Computed values

At the ωB97M-V//ωB97X-D3(BJ) level, gaseous Mo(Me-amd) (name: (N,N'-dimethylacetamidinato)molybdenum) shows a Mo 5s share of the orbital emptied by vertical ionization of 44 %, a Mo 4d share of the orbital emptied by vertical ionization of 30 %, a N 2p share of the orbital emptied by vertical ionization of 9 %, a share of the orbital emptied by vertical ionization that lies outside the free atoms' occupied shells of 11 % and a root-mean-square radius of the orbital emptied by vertical ionization of 1.9 Å.
According to ωB97M-V//ωB97X-D3(BJ), gaseous MoO(NMe2) (name: (dimethylamido)oxomolybdenum) has a Mo 5s share of the orbital emptied by vertical ionization of 45 %, a Mo 4d share of the orbital emptied by vertical ionization of 30 %, a O 2p share of the orbital emptied by vertical ionization of 14 %, a share of the orbital emptied by vertical ionization that lies outside the free atoms' occupied shells of 9 % and a root-mean-square radius of the orbital emptied by vertical ionization of 1.7 Å.